Calculated properties

Calculations on ZrIBr (P-3m1) with r²SCAN+rVV10 yield a D_calc of 5.93 g/cm3, an energy above the convex hull of competing phases of 38 meV/atom and a cohesive energy per atom of 4.22 eV/atom.

With PBE, we obtain for barium carbonate (P63mc) a D_calc of 4.17 g/cm3, an energy above the convex hull of competing phases of 22 meV/atom and a cohesive energy per atom of 6.09 eV/atom. Experiment gives BaCO3 (witherite, Pnma) a density of 4.3 g/cm³.

With PBEsol, we obtain for LaAlSi2 (P-3m1) a D_calc of 4.37 g/cm3 and a Fermi-level density of states of 0.30 per eV per atom.

With r2SCAN, we obtain for Au2HgP2 (Cmcm) a D_calc of 10.37 g/cm3, a cohesive energy per atom of 3.02 eV/atom and a Fermi-level density of states of 0.006 per eV per atom.

Calculations on LaYO2Te (P4/nmm) with r²SCAN+rVV10 yield a D_calc of 6.27 g/cm3, an energy above the convex hull of competing phases of 16 meV/atom and a cohesive energy per atom of 6.66 eV/atom.

Calculations on 4H-plumbous iodide with rev-vdW-DF2 yield a D_calc of 6.00 g/cm3 and an energy above the convex hull of competing phases of -634 meV/atom. When PbI2 (hexagonal, P-3m1) is measured, the density is 6160 kg/m³ (298 K).

With r2SCAN, we obtain for stishovite (silicon(IV) oxide) (P42/mnm) a D_calc of 4.27 g/cm3, an energy above the convex hull of competing phases of 143 meV/atom and a cohesive energy per atom of 6.33 eV/atom. When it is measured, the density is 4.287 g/cm³ (stishovite, calculated from cell) and the cohesive energy is 1809.7 kJ/mol, or 6.252 eV per atom (stishovite, 298 K, enthalpy of atomisation from thermochemical data).

With r2SCAN, we obtain for SrMgSi (P4/nmm) a D_calc of 3.00 g/cm3, an energy above the convex hull of competing phases of -76 meV/atom, a cohesive energy per atom of 3.20 eV/atom and a Fermi-level density of states of 0.03 per eV per atom.

Calculations on ZnGaAlSe4 (I-4) with r²SCAN+rVV10 yield a D_calc of 4.77 g/cm3, an energy above the convex hull of competing phases of 1 meV/atom and a cohesive energy per atom of 3.62 eV/atom.

With r²SCAN+rVV10, we obtain for NiP8 (C2/m) a D_calc of 3.20 g/cm3, an energy above the convex hull of competing phases of 62 meV/atom and a cohesive energy per atom of 3.79 eV/atom.

Calculations on CaTe (F-43m) (no spin) with r²SCAN+rVV10 yield a D_calc of 3.18 g/cm3 and a cohesive energy per atom of 3.95 eV/atom. Measurements on CaTe (B1, Fm-3m) find a density of 4.33 g/cm³. Measurements on CaTe (Fm-3m) find a cohesive energy of 662 kJ/mol (heats of formation).

With r²SCAN+D4, we obtain for 1T-platinum(IV) selenide a D_calc of 9.06 g/cm3, an energy above the convex hull of competing phases of -108 meV/atom and a Fermi-level density of states of 0.03 per eV per atom. In the lab, it shows a density of 9.53 g/cm³.

With r2SCAN, we obtain for tin(IV) oxide (I-42d) (NSP calculation) a D_calc of 3.73 g/cm3 and a cohesive energy per atom of 4.38 eV/atom. When SnO2 (P42/mnm) is measured, the density is 6.99 g/cm³ and the cohesive energy is 1381.1 kJ/mol (atomisation enthalpy at 298 K).

Calculations on Tb2Mo2C3 (C2/m) with r2SCAN yield a D_calc of 8.67 g/cm3, an energy above the convex hull of competing phases of -55 meV/atom and a Fermi-level density of states of 0.22 per eV per atom.

With r²SCAN+rVV10, we obtain for SrAgP (P-6m2) a D_calc of 5.39 g/cm3, an energy above the convex hull of competing phases of 47 meV/atom, a cohesive energy per atom of 3.73 eV/atom and a Fermi-level density of states of 0.11 per eV per atom.

With r2SCAN, we obtain for GaRhO3 (R-3) a D_calc of 7.19 g/cm3 and a cohesive energy per atom of 4.79 eV/atom.

Calculations on AuAlS2 (R-3m) with r2SCAN yield a D_calc of 6.17 g/cm3, an energy above the convex hull of competing phases of -38 meV/atom and a cohesive energy per atom of 4.09 eV/atom.

Calculations on SrPtH4 (Immm) with r2SCAN yield a D_calc of 6.44 g/cm3 and a cohesive energy per atom of 3.42 eV/atom.

Calculations on ZrNbP (P-62m) with r2SCAN yield a D_calc of 6.99 g/cm3, an energy above the convex hull of competing phases of 132 meV/atom, a cohesive energy per atom of 6.23 eV/atom and a Fermi-level density of states of 0.96 per eV per atom.

With PBEsol, we obtain for Sr3SnGeN2 (P21/m) a D_calc of 4.95 g/cm3 and a Fermi-level density of states of 0.21 per eV per atom.

With r²SCAN+D4, we obtain for ScSeI (Pmmn) a D_calc of 4.42 g/cm3 and an energy above the convex hull of competing phases of -4 meV/atom.

Calculations on KTe3 (Cmcm) with r²SCAN+rVV10 yield a D_calc of 4.84 g/cm3, an energy above the convex hull of competing phases of 91 meV/atom, a cohesive energy per atom of 2.56 eV/atom and a Fermi-level density of states of 0.42 per eV per atom.

Calculations on HgGa3 (Pm-3m) with r²SCAN+rVV10 yield a D_calc of 8.85 g/cm3, a cohesive energy per atom of 2.28 eV/atom and a Fermi-level density of states of 0.346 per eV per atom.

With r2SCAN, we obtain for LaCuO3 (Pnma) a D_calc of 6.98 g/cm3 and a cohesive energy per atom of 5.43 eV/atom.

With r2SCAN, we obtain for AcBiTe (Pnma) a D_calc of 8.65 g/cm3, an energy above the convex hull of competing phases of 43 meV/atom and a cohesive energy per atom of 4.09 eV/atom.

Calculations on ThCr2Si2-type PrNi2As2 with r2SCAN yield a D_calc of 8.05 g/cm3, an energy above the convex hull of competing phases of 22 meV/atom and a Fermi-level density of states of 0.39 per eV per atom.

With r2SCAN, we obtain for RaThO3 (P4/mbm) a D_calc of 8.83 g/cm3, an energy above the convex hull of competing phases of 15 meV/atom and a cohesive energy per atom of 6.74 eV/atom.

With r2SCAN, we obtain for BaBeSiO4 (Cm) a D_calc of 4.14 g/cm3, an energy above the convex hull of competing phases of 8 meV/atom and a cohesive energy per atom of 6.31 eV/atom.

Calculations on LaZn2Ga2 (I4/mmm) with r2SCAN yield a D_calc of 6.96 g/cm3, an energy above the convex hull of competing phases of 38 meV/atom, a cohesive energy per atom of 3.06 eV/atom and a Fermi-level density of states of 0.32 per eV per atom.

With r2SCAN, we obtain for NaSc2CF2 (P-3m1) a D_calc of 3.49 g/cm3, an energy above the convex hull of competing phases of 57 meV/atom, a cohesive energy per atom of 5.28 eV/atom and a Fermi-level density of states of 0.29 per eV per atom.

Calculations on NaLiWO4 (Cmcm) with r2SCAN yield a D_calc of 4.86 g/cm3, an energy above the convex hull of competing phases of 80 meV/atom and a cohesive energy per atom of 5.44 eV/atom.

With r2SCAN, we obtain for RbLuF4 (Cmcm) a D_calc of 4.65 g/cm3 and a cohesive energy per atom of 5.34 eV/atom.